rev-vdW-DF2 predicts that the band of the N-C stretch of CH2 bonded to C and N (mixed with the rock of CH3 bonded to C; C-C stretch of CH3 bonded to C; the 3rd highest in wavenumber of 3 such; one mode per cell) at the reacting site before the step O-H* + O-Hf(NEtMe)3* → (O)2Hf(NEtMe)2* + HNEtMe (earlier: Hf(NEtMe)4 binds at O-H and loses NEtMe as HNEtMe) on amorphous SiO2 slab bearing 4.1 OH per square nanometer of surface (slab model with a cell area of 1.5 nm²) (remark: such values missed their lab check in r2SCAN+rVV10; one small patch, and a learned potential made the glass) has a harmonic wavenumber of 862 cm-1.